{"formula": "Al13Os4", "sg": "C2/m", "xc": "SCAN", "density of states within about 0.4 eV of the Fermi level [states/eV per atom]": 0.235}